r²SCAN+rVV10 on rev-vdW-DF2 geometries run on clean α-Al2O3(0001) surface, ordered monolayer of the thiol C7H8S (R-SH → RS* + H*, R = benzyl, H* on a surface anion), packing density 5.11 molecules/nm², 2 per supercell (remark: this kind of calculation missed its lab check; such changes were mostly too negative) finished: change in work function on coating (the step in the vacuum level, with no band bending) = 1.09 eV
rev-vdW-DF2 run on pristine m-ZrO2(-111), ordered monolayer of the phosphonic acid C11H26NO3P (R-PO(OH)2 → RPO3H* + H*, R = 11-aminoundecyl, H* on a surface anion), packing density 2.25 molecules/nm², 1 per supercell (remark: this kind of calculation missed its lab check; such changes were mostly too negative; protons moved, so the layer isn't quite the equation's product) finished: change in work function on coating (the step in the vacuum level, with no band bending) = -1.48 eV
optB88-vdW on rev-vdW-DF2 geometries run on clean Ag(111) single-crystal surface, ordered monolayer of the sulfonic acid C18H38O3S (R-SO3H → RSO3* + ½ H2, R = octadecyl), packing density 3.97 molecules/nm², 2 per supercell (remark: this kind of calculation missed its lab check; such changes were mostly too negative; noisy by about 0.05 eV) finished: change in work function on coating = -1.00 eV
optB88-vdW on rev-vdW-DF2 geometries run on bare Co(0001), ordered monolayer of the carboxylic acid C7H5F9O2 (R-COOH → RCOO* + ½ H2, R = 1H,1H,2H,2H-perfluorohexyl), 3.81 molecules per nm², 2 per cell (remark: this kind of calculation missed its lab check; such changes were mostly too negative; noisy by about 0.05 eV) finished: change in work function on coating = 0.64 eV